{"formula": "hexagonal Sm3AgSiS7", "sg": "P63, No. 173", "xc": "r²SCAN", "Bader partial charge averaged over Ag sites [e]": 0.23, "Bader partial charge averaged over Sm sites [e]": 1.98, "Bader partial charge averaged over Si sites [e]": 2.71, "Bader partial charge averaged over S sites [e]": -1.27}
{"formula": "rhombohedral Y-Ru-Cu-Zn compound Y4Ru2CuZn", "sg": "R-3m, No. 166", "xc": "r²SCAN", "Bader partial charge averaged over Y sites [e]": 1.51, "Bader partial charge averaged over Ru sites [e]": -2.01, "Bader partial charge averaged over Cu sites [e]": -1.09, "Bader partial charge averaged over Zn sites [e]": -0.92}
{"formula": "monoclinic calcium hafnium niobium nitride (Ca2HfNbN4)", "sg": "P2/m, No. 10", "xc": "r²SCAN", "Bader partial charge averaged over Ca sites [e]": 1.39, "Bader partial charge averaged over Hf sites [e]": 2.31, "Bader partial charge averaged over Nb sites [e]": 2.21, "Bader partial charge averaged over N sites [e]": -1.83}
{"formula": "orthorhombic LaTiAsO2", "sg": "Cmcm, No. 63", "xc": "r²SCAN", "Bader partial charge averaged over La sites [e]": 2.08, "Bader partial charge averaged over Ti sites [e]": 1.86, "Bader partial charge averaged over As sites [e]": -1.33, "Bader partial charge averaged over O sites [e]": -1.31}
{"formula": "rhombohedral CsCo2SbBr8", "sg": "R-3, No. 148", "xc": "r²SCAN+U+rVV10", "Bader partial charge averaged over Cs sites [e]": 0.87, "Bader partial charge averaged over Co sites [e]": 1.08, "Bader partial charge averaged over Sb sites [e]": 1.45, "Bader partial charge averaged over Br sites [e]": -0.56}
{"formula": "orthorhombic platinum antimonide (Pt2Sb)", "sg": "Cmc21, No. 36", "xc": "r²SCAN", "Bader partial charge averaged over Pt sites [e]": -0.46, "Bader partial charge averaged over Sb sites [e]": 0.92}
{"formula": "monoclinic Na2Si2O5", "sg": "P21/c, No. 14", "xc": "r²SCAN", "Bader partial charge averaged over Na sites [e]": 0.88, "Bader partial charge averaged over Si sites [e]": 3.33, "Bader partial charge averaged over O sites [e]": -1.68}
{"formula": "BaTe2", "sg": "C2/c", "xc": "r²SCAN+rVV10", "Bader partial charge averaged over Ba sites [e]": 1.41, "Bader partial charge averaged over Te sites [e]": -0.71}
{"formula": "monoclinic Sr-Ni compound Sr5Ni2", "sg": "C2/c, No. 15", "xc": "r²SCAN", "Bader partial charge averaged over Sr sites [e]": 0.96, "Bader partial charge averaged over Ni sites [e]": -2.39}
{"formula": "monoclinic thallium cerium telluride (Tl4CeTe4)", "sg": "C2/m, No. 12", "xc": "r²SCAN+rVV10", "Bader partial charge averaged over Tl sites [e]": 0.41, "Bader partial charge averaged over Ce sites [e]": 1.67, "Bader partial charge averaged over Te sites [e]": -0.83}
{"formula": "Sc2HfZn2", "sg": "Cmcm", "xc": "r²SCAN", "Bader partial charge averaged over Sc sites [e]": 1.26, "Bader partial charge averaged over Hf sites [e]": 0.31, "Bader partial charge averaged over Zn sites [e]": -1.41}
{"formula": "TiP2O7", "sg": "P21/c", "xc": "r²SCAN", "Bader partial charge averaged over Ti sites [e]": 2.49, "Bader partial charge averaged over P sites [e]": 3.91, "Bader partial charge averaged over O sites [e]": -1.47}
{"formula": "CsNiNpSe3", "sg": "P21/m", "xc": "r²SCAN+rVV10", "Bader partial charge averaged over Cs sites [e]": 0.80, "Bader partial charge averaged over Ni sites [e]": 0.45, "Bader partial charge averaged over Np sites [e]": 1.82, "Bader partial charge averaged over Se sites [e]": -1.02}
{"formula": "LaGdCu2O4", "sg": "P-3m1", "xc": "r²SCAN", "Bader partial charge averaged over La sites [e]": 2.12, "Bader partial charge averaged over Gd sites [e]": 2.17, "Bader partial charge averaged over Cu sites [e]": 0.53, "Bader partial charge averaged over O sites [e]": -1.34}
{"formula": "orthorhombic tantalum palladium selenide (Ta2Pd3Se8)", "sg": "Pbam, No. 55", "xc": "r²SCAN", "Bader partial charge averaged over Pd sites [e]": 0.11, "Bader partial charge averaged over Ta sites [e]": 1.84, "Bader partial charge averaged over Se sites [e]": -0.50}
{"formula": "tetragonal V-Rh-Pt compound VRhPt14", "sg": "P4/mmm, No. 123", "xc": "r²SCAN", "Bader partial charge averaged over V sites [e]": 1.45, "Bader partial charge averaged over Rh sites [e]": 0.30, "Bader partial charge averaged over Pt sites [e]": -0.12}
{"formula": "orthorhombic Ba-Rh-In-Sn compound BaRhIn3Sn", "sg": "Pmma, No. 51", "xc": "r²SCAN", "Bader partial charge averaged over Ba sites [e]": 1.21, "Bader partial charge averaged over Rh sites [e]": -0.99, "Bader partial charge averaged over In sites [e]": 0.02, "Bader partial charge averaged over Sn sites [e]": -0.28}
{"formula": "trigonal Y-Ni-Pt-In compound Y2Ni3PtIn2", "sg": "P3m1, No. 156", "xc": "r²SCAN", "Bader partial charge averaged over Y sites [e]": 1.69, "Bader partial charge averaged over Ni sites [e]": -0.71, "Bader partial charge averaged over Pt sites [e]": -1.52, "Bader partial charge averaged over In sites [e]": 0.13}
{"formula": "Y2ZrO5", "sg": "Pnma", "xc": "r²SCAN", "Bader partial charge averaged over Y sites [e]": 2.20, "Bader partial charge averaged over Zr sites [e]": 2.64, "Bader partial charge averaged over O sites [e]": -1.41}
{"formula": "orthorhombic Sr-Pd-Zn compound Sr2Pd4Zn5", "sg": "Fmmm, No. 69", "xc": "r²SCAN", "Bader partial charge averaged over Sr sites [e]": 1.40, "Bader partial charge averaged over Pd sites [e]": -0.83, "Bader partial charge averaged over Zn sites [e]": 0.10}
{"formula": "monoclinic K2SrP2O6", "sg": "C2/m, No. 12", "xc": "r²SCAN", "Bader partial charge averaged over K sites [e]": 0.87, "Bader partial charge averaged over Sr sites [e]": 1.69, "Bader partial charge averaged over P sites [e]": 3.03, "Bader partial charge averaged over O sites [e]": -1.58}
{"formula": "Na2PbMnBr6", "sg": "R3", "xc": "r²SCAN+U+rVV10", "Bader partial charge averaged over Na sites [e]": 0.87, "Bader partial charge averaged over Pb sites [e]": 1.21, "Bader partial charge averaged over Mn sites [e]": 1.37, "Bader partial charge averaged over Br sites [e]": -0.72}
{"formula": "monoclinic europium tungsten oxide (Eu2W3O12)", "sg": "C2/c, No. 15", "xc": "r²SCAN", "Bader partial charge averaged over Eu sites [e]": 2.24, "Bader partial charge averaged over W sites [e]": 3.03, "Bader partial charge averaged over O sites [e]": -1.13}
{"formula": "triclinic Sr3Ca5Mn5Ti3O24", "sg": "P1, No. 1", "xc": "r²SCAN+U", "Bader partial charge averaged over Sr sites [e]": 1.61, "Bader partial charge averaged over Ca sites [e]": 1.62, "Bader partial charge averaged over Mn sites [e]": 2.02, "Bader partial charge averaged over Ti sites [e]": 2.37, "Bader partial charge averaged over O sites [e]": -1.25}